| Compound | System | Functional | Remark | Root-mean-square radius of the extra electron's orbital in the relaxed anion [Å] |
|---|---|---|---|---|
| gaseous SiF3(iPr-amd) | name: (N,N'-diisopropylacetamidinato)trifluorosilane | ωB97M-V//ωB97X-D3(BJ) | the ion is at best metastable | 1.8 |